| formula | space group | case | measured | method | remark | result |
|---|---|---|---|---|---|---|
| PtS | P4_2/mmc | (100)-plane biaxial strain: +3% | - | r²SCAN | without LO-TO splitting | highest-frequency Γ mode without LO–TO splitting 434 1/cm |
| GeO2 | C2/c | - | GeO2 (rutile, P42/mnm): band gap 4.68 eV | HSE06@PBE | - | computed minimum direct band gap 4.865 eV |
| ZrRu6Ge3Si3 | P-6m2 | - | - | r²SCAN | - | average volume per atom 15 Å3/atom |
| PdCuAl2 | P-3m1 | - | - | PET-OMAD-S (machine-learned potential) | - | formation energy -0.3 eV atom⁻¹ |